Computed values

With PET-MAD, anharmonic (SCPH), on a structure that the potential relaxed and DFT didn't, we obtain for rhombohedral AgInS2 [R-3m, #166] (temperature: 300) a MLIP-based SCPH lowest static phonon frequency of the superlattice at room temperature of 24 cm⁻¹, a static frequency of the softest cell-doubling mode at room temperature (SCPH, machine-learned potential) of 24 cm⁻¹, a static SCPH frequency of the lowest zone-center optical mode (when polar) at room temperature using an MLIP of 59 cm⁻¹, a lattice anharmonicity σ for thermal plus zero-point displacements at room temperature by SCPH with a machine-learning force field of 0.35, a MLIP-based SCPH lattice vibrational free energy at room temperature of -37.2 meV atom⁻¹ and a SCPH stabilisation temperature with a machine-learned force field of 0.0 K.